First-principles data

ScZnGaAl intermetallic (Pmmm), titanium incorporated on the scandium sublattice (Ti(Sc)), substituted fraction x = 1/8
functional: DFT (r2SCAN)
lattice parameter a: 4.004 Å
lattice parameter b: 4.009 Å
cell parameter along the c axis: 4.071 Å
⟨d⟩ from the doped site to its 12 NNs: 2.808 Å
ΔV_atom/V_atom: -1.365 %

NaGaO2 (sodium gallium oxide) (I-42d), (1 1 0) slab, 3.7 Å thin film
functional: DFT (r2SCAN)
electron affinity: 2.04 eV

PtNiF2 (platinum nickel fluoride) (R-3m), (11-20) slab, 4.2 Å thin film
functional: DFT (r2SCAN)
remark: doubtful
DOS within ~0.2 eV of E_F: 0.374 states/eV per atom
degree of spin polarisation around E_F: -61.52 %

PbFCl-type CaClH (P4/nmm), neutral vacant chlorine site (Va(Cl)), relative to the pure elements, supercell of 48 atoms
functional: PET-OMat-S+D3(BJ) (machine-learned potential)
formation energy: 4.55 eV